Computed values

1. MoSeTe [P63mc], sheet, 3 layers: PBE+D3(BJ) (remark: doubtful) conduction band minimum below the vacuum level 5.26 eV
2. Zr2Ni [I4/mcm], under +1.2% of biaxial strain in the (001) plane: PBE+SOC density of states N(E) averaged over approximately E_F ± 0.4 eV 1.073 states/eV per atom
3. Zr4CN3 [R-3m], Sc substituting for Zr (next to 3 C and 3 N), 1 in 16: PBE lattice constant a 3.271 angstrom, cell length c 32.06 angstrom, ⟨d⟩ from the doped site to its 6 NNs 2.325 angstrom, volume change per atom -0.274 %
4. tetragonal In₂CuLiSe₄ [I-4, no. 82], Cu_{In}⁰ (site 2 of 2), 32-atom cell: PBEsol+D3 (remark: doubtful) net magnetic moment of the simulation cell (spin only) 0.426 Bohr magnetons, largest single-site spin moment (m_max) 0.064 Bohr magnetons
5. trigonal AlInAsSb [P3m1, no. 156], (11-20) surface plane, 8.6 Å film: PBE conduction band minimum below the vacuum level 3.96 eV
6. germanium-I, (111) surface plane, 10.0 Å film, hydrogen-capped: PBE ionization energy 4.54 eV
7. alpha-plumbous fluoride, (010) surface plane, 3.9 Å film: LDA conduction band minimum below the vacuum level 2.51 eV
8. Na4ZrSnSe6 [P1]: MACE-MPA-0 (machine-learned potential) Debye temperature from elastic wave velocities 199.5 K